CoITe (space group Pmmn)
functional: SCAN
computed E$_{gap}$: 0.00 eV

Mg$_{2}$P$_{2}$Sr (space group P-3m1)
functional: B1WC
computed E$_{gap}$: 2.20 eV

tetragonal tungsten trioxide (space group P4/ncc)
functional: r2SCAN+rVV10
computed E$_{gap}$: 1.57 eV
observed: WO3 (P21/c): band gap 2.8 eV (n-type)

AlHf$_{4}$ (space group I4/m)
functional: DFT-HSE06
computed E$_{gap}$: 0.00 eV

Ga$_{5}$InP$_{6}$ (space group P31m)
functional: SCAN+rVV10
computed E$_{gap}$: 1.57 eV

CsInTe$_{2}$ (space group I-4m2)
functional: DFT-HSE06
computed E$_{gap}$: 1.41 eV
observed: CsInTe2 (I4/mcm): band gap 2.16 eV

hexagonal germanium dioxide
functional: mBJ
computed E$_{gap}$: 5.87 eV
observed: band gap 6.6 eV (hexagonal, quartz type)

2H-CuAlO2 (space group P63/mmc), -1.2% biaxial strain in the (11-20) plane
functional: DFT-r2SCAN
computed E$_{gap}$: 2.40 eV